First-principles data

Calculations on orthorhombic RuAsSb (Pmn21) with rev-vdW-DF2 yield a volume per atom of 20 Å³/atom. With PBE+D3(BJ), we obtain for trigonal ordered In0.75Ga0.25S (P3m1) a CBM effective mass of 0.16 m_e. With PET-OMat-S (machine-learned potential), we obtain for cubic HfNi4Sn (F-43m) a speed of sound (longitudinal, polycrystalline) of 4.743 km/s, a vt (polycrystal) of 2.345 km/s and a ΘD (elastic) of 327.9 K. With LDA, we obtain for rhombohedral Bi3SbTe6 (R3m) ((0001) plane strained biaxially by -1%) a calculated minimum direct band gap of 0.336 eV. Calculations on tetragonal TaVP2 (P4/mmm) with WC (remark: not the ground state) yield a calculated bandgap of 0.0 eV. With PBE, we obtain for alpha-quartz SiO2 (P3221) (-2.4% uniaxial strain along [0001]) a strain-induced change in total energy of 2.431 meV per atom and a uniaxial tensile stress (negative in compression) of -2.136 GPa. With PBE, we obtain for C15 TaCo2 (Fd-3m) a density of electronic states g(E) within roughly 0.2 eV on either side of the Fermi level of 1.417 states/eV per atom, a spin polarization P close to the Fermi level of -23.94 % and a largest single-site spin moment (m_max) of 0.373 μ_B. With MACE-MPA-0 (machine-learned potential), we obtain for triclinic Sc8YInN10 (P-1) a formation energy from the elements of -1.7 eV per atom. With PBEsol+D3(BJ)-ATM, we obtain for SrCaRu2O6 (P4/mmm) (at 8 GPa) (remark: doubtful) a magnetic moment of 0.3 μB per atom. Calculations on a sheet of ZrPtS2Se2 (+0.75% biaxial strain in its plane) with PBEsol yield a calculated minimum direct band gap of 1.045 eV. With PBEsol, we obtain for cubic CsCdI3 (caesium cadmium triiodide) (Pm-3m) a Hill-averaged Poisson ratio of 0.302, a speed of sound (longitudinal, polycrystalline) of 2.698 km/s, a vt (polycrystal) of 1.436 km/s and a ΘD (elastic) of 138.7 K. Calculations on hexagonal MgSe (magnesium selenide) (P63mc) (fixed MgS cell) with MACE-MPA-0+D3(BJ) (machine-learned potential) yield a minimum optical phonon frequency ω_min at the Γ point (imaginary modes negative) of 17.40 cm^-1.